Calculated properties

We ran PBEsol on the band of the bend of OH bonded to two Hf (the 2nd highest in wavenumber of 5 such; one mode per cell) at the reacting site after the step O-H* + (O)2HfCl2* → (O)3HfCl* + HCl (earlier: HfCl4 binds at O-H and loses Cl as HCl, then the grafted group loses Cl as HCl to another O-H; one surface proton had also moved) on hydroxylated (001) face of monoclinic-phase HfO2 with bridge-bonded OH at an areal density of 7.6 nm⁻² (1.1 nm² cell) (remark: not checked against measurements; the product may have lower forms) and found that its out-of-plane IR intensity per cell is 0.2 km/mol. We ran PBEsol on the band of the Si-O stretch of OH bonded to Si (mixed with the bend of OH bonded to Si; motion of the slab's own bonds; the lower in wavenumber of 2 such; 3 modes per cell) at the reacting site before the step O-HfCl3* + glycol → O-HfCl2(OCH2CH2OH)* + HCl (earlier: HfCl4 binds at O-H and loses Cl as HCl) on hydroxylated α-cristobalite SiO2(101) (single silanols, 4.9 OH/nm²) (1.6 nm² cell) (remark: not checked against measurements) and found that its out-of-plane IR intensity per cell is 170 km/mol. We ran PBEsol on the band of the bend of OH bonded to Si (3 modes per cell) at the reacting site after the step O-H* + Hf(NMe2)4 → O-Hf(NMe2)3* + HNMe2 on β-Si3N4(0001) with 6.0 OH and 6.0 NH per nm² (1.5 nm² cell) (remark: not checked against measurements; the product may have lower forms) and found that its out-of-plane IR intensity per cell is 77 km/mol. When the band of the antisymmetric Si-H stretch of SiH3 bonded to Ge (2 modes per cell) at the reacting site after the step SiH3CH3(g) → SiH3* + CH3* (at the two atoms of one dimer (bare Si and bare Ge)) on otherwise H-terminated Si(001)-2×1 (2.4 nm² cell) is calculated with PBEsol (remark: not checked against measurements; the product may have lower forms), the out-of-plane IR intensity per cell is 3.9 km/mol. We ran rev-vdW-DF2 on the band of the in-plane vibration of H bonded to three Ru (mixed with the up-and-down vibration of H bonded to three Ru; the higher in wavenumber of 2 such; one mode per cell) at the reacting site before the step SiH3* → SiH2* + H* (earlier: SiH4 dissociates at its bond to H) on pristine Ru(0001) (1.0 nm² cell) (remark: not checked against measurements; other bonds also changed, which the equation doesn't show) and found that its out-of-plane IR intensity per cell is 0.5 km/mol. We ran r2SCAN+rVV10 on the band of the O-H stretch of OH bonded to Ga and In (one mode per cell) at the reacting site before the step O-HfCl3* + H2O → O-HfCl2(OH)* + HCl (earlier: HfCl4 binds at O-H and loses Cl as HCl) on amorphous InGaZnO4 surface model (OH coverage = 6.9 nm⁻²) (1.2 nm² cell) (remark: not checked against measurements; one small patch, and a learned potential made the glass; other bonds also changed, which the equation doesn't show) and found that its out-of-plane IR intensity per cell is 11 km/mol. We ran rev-vdW-DF2 on the band of the torsion of CH3 bonded to N (mixed with the skeletal bend at Ti bonded to three Ir and three N; 5 modes per cell) at the reacting site after the step Ti(NMe2)4 → Ti(NMe2)3* + NMe2* on pristine Ir(111) (1.0 nm² cell) (remark: not checked against measurements; the product may have lower forms) and found that its out-of-plane IR intensity per cell is 7.2 km/mol.